Computed values

Ti7Ru [I4/mmm] by r2SCAN-L => cell volume per atom 16.4 Å³ per atom
Be2SnPbBi4 [I-4] by r2SCAN => cell volume per atom 31.5 Å³ per atom
Fe5Zn [P4/mmm] by PBEsol => cell volume per atom 11.3 Å³ per atom
ordered Cd2Se0.5S0.5Po [Ama2] by r2SCAN => cell volume per atom 32.3 Å³ per atom
MoCo4Al5 [P4/mmm], +2.4% biaxial strain in the (001) plane by PET-OMat-S (machine-learned potential) => cell volume per atom 12.6 Å³ per atom
AlGa4NP4 [P1], -2.4% biaxial strain in the (001) plane by r2SCAN => cell volume per atom 17.5 Å³ per atom
Hg2SiTe4 [I-42m] by HSE06 => cell volume per atom 34.7 Å³ per atom
BaSbAs [P21/m], +0.5% uniaxial strain along [001] by MACE-MPA-0 (machine-learned potential) => cell volume per atom 33.4 Å³ per atom
Sn5Ge10Pb [P3m1] by PBEsol => cell volume per atom 27.4 Å³ per atom
ordered AlAs0.4Sb0.6 [R-3m], +1% uniaxial strain along [0001] by PBEsol => cell volume per atom 21.1 Å³ per atom
PbCd2ZnSe4 [P1], P1 order with 54% unlike pairs by PET-OMat-S+D3(BJ) (machine-learned potential) => cell volume per atom 27.1 Å³ per atom
NiVO4 [P2/c] by r2SCAN => cell volume per atom 9.3 Å³ per atom